Simulation summary

Formula & Symmetry & Case & lab value & Functional & Result \\
\hline
wurtzite BN & - & -2.4% strain applied along the [1$\bar{1}$00] axis & unstrained BN (wurtzite, P63mc): a = 2.55, c = 4.213 Å, density = 3.47 g/cm³ (calculated from X-ray data) & r²SCAN & unit-cell parameter a 2.503 Å; unit-cell parameter c 4.216 Å; calculated density 3.553 g cm⁻³; mean nearest-neighbor separation 1.535 Å; shortest B–neighbor distance in the first coordination shell 1.535 Å; longest B–neighbour distance in the first coordination sphere 1.578 Å \\
ZnCdO$_{2}$ & P4/mmm & - & - & r²SCAN & unit-cell parameter a 3.201 Å; unit-cell parameter c 4.515 Å; calculated density 7.528 g cm⁻³; mean nearest-neighbor separation 2.257 Å; shortest Zn–neighbor distance in the first coordination shell 2.257 Å; longest Zn–neighbour distance in the first coordination sphere 2.264 Å \\